DFT results

Ni6TeO8 (space group Fm-3m) | r²SCAN+U | formation energy: -1.0 eV per atom
manganese gold sulfide (MnAuS2) (space group P63/mmc), elements: metals | r2SCAN meta-GGA | energy of the cheapest swap of two unlike atoms: 1.76 eV
In7As5Te3 (space group Cm) | HSE06 hybrid DFT | computed least direct gap: 0.80 eV | computed band gap with spin-orbit coupling: 0.65 eV
lithium cadmium indium sulfide (LiCd5InS7) (space group Pm), (001) face, against: water | HSE06, as a correction to r²SCAN+rVV10 (remark: from the mean of two unlike faces) | ionisation energy by HSE06: 7.24 eV | electron affinity by HSE06: 5.04 eV
scandium magnesium silicide (Sc2Mg3Si3) (space group P63/mcm), (0001) face | r2SCAN meta-GGA | surface energy: 1.1 J/m²
NbGaAl2 intermetallic (space group I-4m2) | r2SCAN meta-GGA | mean energy of a set of vacancies: 1.67 eV
cobalt gallium oxide (CoGa5O9) (space group C2/m) | r2SCAN meta-GGA | shear modulus: 85 GPa | Young's modulus: 221 GPa
LaNiGa intermetallic (space group Pnma), (201) face, spin-unpolarized | r2SCAN meta-GGA | surface energy: 1.1 J/m²
CsSc6Ta6Ge3C6Cl6 (space group P-62m) | r2SCAN meta-GGA (remark: the magnetic order is undecided) | largest atomic moment: 0.08 μB | magnetisation: 0.03 T | size of the spin polarisation at Fermi level: 17 %
Rb8AuMo8Sb7O48 (space group C2) | HSE06 hybrid DFT | computed band gap: 2.9 eV
sodium cobalt thorium nitride (NaCo2ThN2) (space group P-4m2), elements: metals | r2SCAN meta-GGA | energy of the cheapest swap of two unlike atoms: -0.59 eV
CuMg31Ti7NbN32 (space group P1) | r²SCANh | computed band gap with spin-orbit coupling: 1.66 eV | energy above competing phases: 60 meV/atom